Computed values

- RuO2 in P42/mnm, tetragonal, S_i center, in equilibrium with S2 at 1 bar, compound phases excluded: PBEsol on rescaled r2SCAN geometries (remark: not checked against measurements; run without spin, though r2SCAN would give the crystal moments) log₁₀ solubility of S (S/host atomic ratio) at 100 °C -47.0, log₁₀ solubility of S (S/host atomic ratio) at 400 °C -28.5, log₁₀ solubility of S (S/host atomic ratio) at 800 °C -20.0
- Al in Fm-3m, cubic, S–vacancy complex, equilibrium vacancies, 1 bar S2, compound formation excluded: PBEsol on rescaled r2SCAN geometries (remark: not checked against measurements; beyond the dilute limit, so only a formal value) log₁₀ solubility of S (S/host atomic ratio) at 100 °C 1.5, log₁₀ solubility of S (S/host atomic ratio) at 400 °C -0.5, log₁₀ solubility of S (S/host atomic ratio) at 800 °C -1.4
- MoSi2 in I4/mmm, tetragonal, S_i center, in equilibrium with S2 at 1 bar, compound phases excluded: r2SCAN+rVV10 on rescaled r2SCAN geometries (remark: not checked against measurements) log₁₀ solubility of S (S/host atomic ratio) at 100 °C -82.7, log₁₀ solubility of S (S/host atomic ratio) at 400 °C -48.0, log₁₀ solubility of S (S/host atomic ratio) at 800 °C -31.8
- Ta in Im-3m, cubic, S–vacancy complex, equilibrium vacancies, 1 bar S2, compound formation excluded: r2SCAN+rVV10 on rescaled r2SCAN geometries (remark: not checked against measurements; beyond the dilute limit, so only a formal value) log₁₀ solubility of S (S/host atomic ratio) at 100 °C 5.3, log₁₀ solubility of S (S/host atomic ratio) at 400 °C 1.3, log₁₀ solubility of S (S/host atomic ratio) at 800 °C -0.5
- Ti in P63/mmc, S trapped at a vacancy, vacancies in equilibrium, under 1 bar each of H2S and H2, if no compound forms: PBEsol on rescaled r2SCAN geometries (remark: not checked against measurements; beyond the dilute limit, so only a formal value) log₁₀ solubility of S (S/host atomic ratio) at 100 °C 15.7, log₁₀ solubility of S (S/host atomic ratio) at 400 °C 7.9, log₁₀ solubility of S (S/host atomic ratio) at 800 °C 4.5
- Ni in Fm-3m, cubic, S–vacancy complex, ferromagnetic state, vacancies in thermal equilibrium, H2S and H2 partial pressures both 1 bar, provided no compound forms: RPBE (remark: not checked against measurements) log₁₀ solubility of S (S/host atomic ratio) at 100 °C -12.8, log₁₀ solubility of S (S/host atomic ratio) at 400 °C -7.3, log₁₀ solubility of S (S/host atomic ratio) at 800 °C -4.6
- Ru2Al3 in I4/mmm, tetragonal, S_i center, P_H2S = P_H2 = 1 bar, solid solution only, compounds not considered: PBEsol on rescaled r2SCAN geometries (remark: not checked against measurements) log₁₀ solubility of S (S/host atomic ratio) at 100 °C -31.8, log₁₀ solubility of S (S/host atomic ratio) at 400 °C -19.1, log₁₀ solubility of S (S/host atomic ratio) at 800 °C -13.1